First-principles data

Task: estimate the r2SCAN result for Ba3Ca3Sr8 (C2/m, No. 12).
Answer: nearest neighbours (Ba–Sr) 3.93 Å, nearest neighbours (Sr–Ca) 4.04 Å and nearest neighbours (Ba–Ba) 4.22 Å

Task: estimate the r2SCAN+rVV10 result for C18H13N3O (P-1, No. 2).
Answer: nearest neighbours (C–H) 1.08 Å, nearest neighbours (C–O) 1.23 Å, nearest neighbours (C–N) 1.30 Å, nearest neighbours (N–N) 1.36 Å and nearest neighbours (C–C) 1.37 Å

Q: What does r2SCAN give for O3Rb2Te (C2/m, No. 12)?
A: The nearest neighbours (Te–O) is 1.85 Å and the nearest neighbours (Rb–O) is 2.78 Å.

Task: estimate the r2SCAN+rVV10 result for La4PTe3 (Cmmm, No. 65).
Answer: nearest neighbours (La–P) 2.97 Å and nearest neighbours (La–Te) 3.19 Å